crystal & space group & method & mean interband ε″ (800–2500 nm) \\
\hline
tetragonal lanthanum nickel copper antimonide La2Ni4CuSb3 & P-4m2 & DFT (r2SCAN) & 30 \\
L13 Pt3Cu & - & DFT (r2SCAN) & 45 \\
tetragonal Y-Cu-Ga-Al compound YCu2GaAl & P4/nmm & DFT (r2SCAN) & 29 \\
orthorhombic zirconium aluminum silicide Zr2AlSi & Amm2 & DFT (r2SCAN) & 21 \\
ScNi2Al4 & Pnma & DFT (r2SCAN) & 36 \\
monoclinic Ti6C5F & C2/m & DFT (r2SCAN) & 17 \\
tetragonal Hf-Ag-Au compound Hf2AgAu & P4mm & DFT (r2SCAN) & 14 \\
orthorhombic Ta-Pd-Au compound TaPd2Au & Pmmm & DFT (r2SCAN) & 28 \\
tetragonal Sr-Mg-Ga-Sn compound Sr2Mg3GaSn4 & P-4m2 & DFT (r2SCAN) & 12 \\
tetragonal Nb-V-Co compound Nb2VCo9 & P4/mmm & DFT (r2SCAN) & 35 \\
rhombohedral Ca-Ni-Sn compound CaNi2Sn & R-3m & DFT (r2SCAN) & 7.1 \\
tetragonal KRh2SbAs & I4mm & DFT (r2SCAN) & 9.5 \\
monoclinic Y4SnSb2Se & P2/m & r²SCAN+rVV10 & 15 \\
orthorhombic Ta-Ni-Rh-Ir compound TaNiRhIr & Pmmm & DFT (r2SCAN) & 28 \\
YNiGa3Ge & I4mm & DFT (r2SCAN) & 37 \\
monoclinic magnesium rhodium germanide MgRh2Ge2 & P21/m & DFT (r2SCAN) & 21 \\
orthorhombic La-Co-Ru compound LaCoRu & Imma & DFT (r2SCAN) & 37 \\
tetragonal Cu-Ga-Al compound CuGaAl & P42/mmc & DFT (r2SCAN) & 18 \\
Hf2Ru5InB2 & P4/mbm & DFT (r2SCAN) & 25 \\
Mo6SbS8 & R-3 & DFT (r2SCAN) & 21 \\
rhombohedral lanthanum platinum selenide La2PtSe & R-3m & r²SCAN+rVV10 & 19 \\
tetragonal Nb-Mn-Ni compound NbMnNi6 & P4/mmm & DFT (r2SCAN) & 49 \\
HfZr2Ir2In3 & Amm2 & DFT (r2SCAN) & 42 \\
rhombohedral Mg-Cu-Au-Zn compound MgCuAu4Zn2 & R-3m & DFT (r2SCAN) & 29 \\